DFT results

We ran B3LYP-D4/C-PCM on the first intermediate in the aqueous cleavage of the Si-N bond of SiH(OH)2-NHSiH3 (a cluster model of silicon nitride) by HO2⁻ (keeping its O-O bond) (3 further explicit waters, etchant at 1 mol/L, associative path; at this point: adduct) and found that its interatomic distance r(Si-N) for the bond to the departing group is 1.762 angstrom.

We ran optB88-vdW on rev-vdW-DF2 geometries on an ordered monolayer of the carboxylic acid C9H18O2 (R-COOH → RCOO* + ½ H2, R = octyl) on (0001) face of bare titanium (4.49 molecules/nm², 1 per cell) (remark: this kind of calculation missed its lab check; r2SCAN+rVV10's magnetism here may be an artefact; such changes were mostly too negative; noisy by about 0.05 eV; a carboxylate has bent over, and binds through its carbon too; without spin, though the layer may be magnetic) and found that its work-function modification Δϕ due to the coating is -1.38 eV.

We ran optB88-vdW on rev-vdW-DF2 geometries on an ordered monolayer of the phosphonic acid C7H9O3P (R-PO(OH)2 → RPO3H* + H*, R = benzyl, H* on a surface anion) on clean (-111) surface of monoclinic HfO2 (2.29 molecules/nm², 1 per cell) (remark: this kind of calculation missed its lab check; such changes were mostly too negative; protons moved, so the layer isn't quite the equation's product) and found that its work function shift ΔΦ on coating (vacuum-level step, excluding band bending) is -0.92 eV.

We ran rev-vdW-DF2//r2SCAN+rVV10 on the removal of one surface atom as SiBr(g) on bare 2×2-reconstructed Si(111) containing adatoms and rest atoms, following bromine adsorption to 1.3 × 10¹⁴ cm⁻² (1.53 nm² supercell) (remark: not checked against measurements; an upper bound) and found that its minimum removal energy over the sites sampled, any ligands coming from the surface is 5.47 eV.

When the reaction cyclo[CH(SiH)CHCHCHCH]* → (Cp)* + SiH* on Co/Si-terminated CoSi2(110) is calculated with r2SCAN+rVV10//rev-vdW-DF2 (remark: not checked against measurements), the reaction energy with each species adsorbed separately is -0.54 eV.

We ran HSE06 on an In vacancy near the In-terminated InP(001)/Al2O3 interface (9.4 Å into the InP from interface 2, the lower cation-terminated (001) face of InP against Al2O3, at a site bonded to 4 P) (remark: one site in one model; the defect moves or rebonds away from this site; this method missed its lab check) and found that its isotropic part of the 115In hyperfine tensor at the atom with the largest spin, charge state 0 is 2828.1 MHz.

When one H2 molecule on free-standing graphene with a divacancy whose 4 rim atoms each carry one H is calculated with transition-state theory on rev-vdW-DF2 on r2SCAN+rVV10 geometries (remark: not checked against measurements; rough, by a factor of ten or more; no tunnelling), the log10 of the number of permeation-barrier crossings per pore per second from feed gas at 1 bar and 25 °C is -36.6 and the log10 of the number of permeation-barrier crossings per pore per second from feed gas at 1 bar and 400 °C is -12.3.

When a regular Si-O bond near the SiO2/Si(001) interface (0.5 Å into the Si from interface 1, total charge 0, reaction: Si-O + H2O → Si-OH + H-O) is calculated with HSE06 + transition-state theory with a kT/h prefactor (remark: one path at one site in one model; not checked against measurements), the log10(k_forward [s⁻¹]), ZPE included, at 125 °C is -5.3, the log10(k_forward [s⁻¹]), ZPE included, at 400 °C is 2.4, the log10 of the ZPE-corrected reverse rate constant in s⁻¹ at 125 °C is 4.8 and the log10 of the ZPE-corrected reverse rate constant in s⁻¹ at 400 °C is 8.3.